Task: estimate the DFT (LDA) result for Pb3WO6 in C2/m.
Answer: calculated band gap 1.52 eV

Q: What does DFT-HSE06 give for ordered ZnSe0.5Te0.5 in R3m (+1% isotropic strain within the (0001) plane)?
A: The calculated band gap is 1.53 eV.
Experimentally, unstrained ZnSe0.5Te0.5 (alloy, F-43m) has a band gap of 2.3 eV.

Task: estimate the DFT-r2SCAN result for ZrAuGa in P63mc.
Answer: calculated band gap 0.00 eV

Task: estimate the DFT-r2SCAN result for Ti4AuSnC2 in P-6m2 (cell parameters taken from V4AuSnC2).
Answer: calculated band gap 0.00 eV

Task: estimate the MS2 result for IrAl5 in Pmmm (+2.4% biaxial strain in the (010) plane).
Answer: calculated band gap 0.00 eV

Task: estimate the DD-RSH-CAM result for BaSrAu4O4 in I-4m2.
Answer: calculated band gap 3.29 eV

Q: What does LDA (VWN) give for RbCuTe in P63/mmc?
A: The calculated band gap is 0.38 eV.

Q: What does DFT-HSE06 give for W2PtIr in Amm2?
A: The calculated band gap is 0.00 eV.

Q: What does DFT-r2SCAN give for Mg3HgO4 in P3m1?
A: The calculated band gap is 0.54 eV.

Task: estimate the HSE12 result for TiRhCuSi2 in I-4m2 (cell parameters taken from ZrRhCuSi2).
Answer: calculated band gap 0.00 eV

Q: What does DFT (LDA) give for Na4H2O2BrCl in Pm?
A: The calculated band gap is 3.60 eV.

Task: estimate the HISS+SOC result for Ba2AuP in Fm-3m.
Answer: calculated band gap 1.11 eV

Q: What does DFT (LDA) give for CoRh4Ti5 in P4/mmm?
A: The calculated band gap is 0.00 eV.

Q: What does PBEsol+DMFT give for ZrRu2Ge in Fm-3m?
A: The calculated band gap is 0.00 eV.

Q: What does DFT-HSE06 give for YZrIn in P63/mmc?
A: The calculated band gap is 0.00 eV.

Q: What does HISS give for indium(III) antimonide ([110] axis strained by +2%, remaining dimensions unchanged)?
A: The calculated band gap is 0.56 eV.
As measured, unstrained InSb (sphalerite, F-43m) has a band gap of 0.18 eV (at Γ).